First-principles data

dried amorphous SiO2, with strained, exposed Si and 1.4 free OH per nm², surface Si atom (bonded to 4 O, and to O of the adsorbate; 1.5 Å below the adsorbate-free surface's top heavy atom) beside intact adsorbed EtCOOH, coverage 0.69 per nm²
functional: r²SCAN+rVV10
remark: one small patch, and a learned potential made the glass; the surface is metastable, as it has a lower form; at best metastable, as a reacted form is lower
shortest bond length Si-O: 1.69 Å
longest bond length Si-O: 1.84 Å
bond length Si-O (to the adsorbate): 1.76 Å